α-cristobalite SiO2(101) slab with 4.9 single Si–OH groups per square nanometer of surface, reaction O-SiH(NMe2)2* + MeOH → O-SiH(NMe2)(OMe)* + HNMe2 (co-reactant's ligand exchange; following O-H* + SiH(NMe2)3 → O-SiH(NMe2)2* + HNMe2; the grafted Si is bonded to one O of the surface), cell area 1.63 nm² by r²SCAN+rVV10 → ZPVE correction to ΔE‡ referenced to the adsorbed reactants 0.02 eV, ZPE contribution to the barrier height measured from the separated reactants 0.04 eV, ΔZPE_ads (pre-reaction state) 0.02 eV, ΔZPE (separated reactants → separated products) 0.04 eV
Ge(100)-(2×1) passivated with one I per dimer atom (two per dimer), etch step (*Ge)2(*GeI)GeI + I(g) → (*Ge)2GeI2 + *GeI• (I• breaking the Ge-Ge dimer bond), 1.28 nm² supercell by r²SCAN+rVV10 (remark: its electronic state is in doubt) → ZPE correction to Ea (from the adsorbed state) -0.02 eV
F-terminated Si(110) (one F per surface Si atom), etch step (*Si)(*SiF)2SiF + Cl(g) → (*Si)(*SiF)SiClF + *SiF• (Cl• breaking the Si-Si chain bond), cell area 1.25 nm² by r²SCAN+rVV10 (remark: other bonds change too; the saddle covers only a later part of the step; the saddle may be that of another motion) → zero-point correction to the activation barrier (from the start of the path) 0.01 eV